| Formula | Space group | Theory | Voigt–Reuss–Hill shear modulus [GPa] | VRH-averaged elastic modulus E [GPa] | Voigt-Reuss-Hill Poisson ratio ν_VRH | Aggregate compressional wave velocity VP [km/s] | Speed of sound (shear waves, polycrystal) [km/s] | Debye temperature from elastic constants [K] |
|---|---|---|---|---|---|---|---|---|
| orthorhombic Ti2WCN2 | Imm2, no. 44 | PET-OMAD-S (machine-learned potential) | 162.0 | 407.8 | 0.259 | 7.381 | 4.212 | 653.7 |